HSE06 run on LaH3 (Fm-3m) finished: theoretical band-gap energy = 0.24 eV [experiment: optical gap = 1.87 eV]
HSE06 run on NaDyTi2O6 (Pmc21) (remark: 4f levels left out) finished: theoretical band-gap energy = 4.52 eV
HSE06 run on trigonal CsZn3PI4 (P3m1, #156) finished: theoretical band-gap energy = 3.24 eV
DD-r²SCANH with spin-orbit coupling run on monoclinic ZnGaSnP3 (Cm, #8) finished: theoretical band-gap energy = 1.77 eV
HSE06 run on monoclinic NaI2O4F3 (C2/m, #12) finished: theoretical band-gap energy = 4.98 eV
HSE06 run on tetragonal LiGaGe2N4 (I-4, #82) finished: theoretical band-gap energy = 3.85 eV
r2SCAN run on KBa2 (P63/mmc) finished: theoretical band-gap energy = 0.00 eV
r²SCAN+rVV10 run on monoclinic TiSnO4 (C2/m, #12) finished: theoretical band-gap energy = 3.42 eV